Simulation summary

- Rb3Au7 [Cmmm, No. 65], (110)-oriented surface, slab: large: RPBE (remark: relaxed again to a volume 9% larger than its try's) energy of hydrogen adsorption with the revised Perdew–Burke–Ernzerhof (RPBE) functional -0.33 eV, E_ads of OOH (RPBE) 3.064 eV, difference in adsorption energy (H minus OOH) calculated with the RPBE functional -3.39 eV
- ZrCuSi [Pnma, No. 62]: r²SCAN G-modulus 92 GPa, Young's modulus 231 GPa
- Ca3Mg7Pt4 [C2/m, No. 12], (10-1)-oriented surface: r²SCAN surface energy σ 0.94 J/m²
- Hf3Si [P42/n, No. 86], hydrogen interstitial (H_i): r²SCAN binding energy E_b of one inserted H atom 0.88 eV, effective volume of one added hydrogen atom 1.8 Å³, net cell magnetic moment change ΔM for one added H atom 0.00 μ_B
- ScHf5N4 [C2/m]: r²SCAN G-modulus 119 GPa, Young's modulus 298 GPa
- ScTi9N9 [P-1], dilute Ca solute: PBEsol heat of solution of calcium on the scandium sublattice 1.06 eV, solution energy of Ca on the Sc site at saturation 1.06 eV, misfit volume of substitutional calcium on the scandium sublattice 3.7 Å³
- Ti3Ni2Zn3 [P-62m, No. 189]: r²SCAN net spin moment 0.00 μ_B/atom
- MoMn2P12 [C2/c, No. 15]: r²SCAN+rVV10 G-modulus 133 GPa, Young's modulus 310 GPa
- Sr6ScGa(BO3)6 [R-3, No. 148]: HSE06 calculated band gap E_g 6.67 eV
- ZnGeAsP [I212121]: r²SCAN average volume per atom 21.2 Å³ per atom
- SrPd2Ga2 [P4/nmm, No. 129], (101)-oriented surface: r²SCAN surface energy σ 1.05 J/m²
- Ba2Sr5Ca5 [C2/m, No. 12]: r²SCAN G-modulus 6 GPa, Young's modulus 15 GPa